First-principles data

At the RPBE level, copper cluster (n = 3) on a bare theta-phase TaN(0001) substrate with an tantalum-terminated surface (lowest form found, unreacted with the surface) (remark: the same calculation in r2SCAN+rVV10 missed its lab check) shows a cluster binding energy per atom vs. separated adatoms on the surface (positive = bound) of 0.07 eV, a reaction energy for cluster(N) → cluster(N−1) + isolated adatom, all adsorbed of 0.17 eV, a ΔE per atom relative to bulk metal of -0.33 eV and an average energy per atom needed to remove all atoms of the cluster from the surface to vacuum as free atoms of 3.37 eV. At the rev-vdW-DF2 level, Ir_4 on hydroxylated α-Al2O3(0001) (15.3 bridging OH nm⁻²) (lowest form found, unreacted with the surface) (remark: the same calculation in r2SCAN+rVV10 missed its lab check) shows a cluster binding energy per atom vs. separated adatoms on the surface (positive = bound) of 2.75 eV, a reaction energy for cluster(N) → cluster(N−1) + isolated adatom, all adsorbed of 4.29 eV, a ΔE per atom relative to bulk metal of 3.38 eV, an average energy per atom needed to remove all atoms of the cluster from the surface to vacuum as free atoms of 4.32 eV and an E_frag (2 + 2 atoms, fragments adsorbed) of 4.15 eV.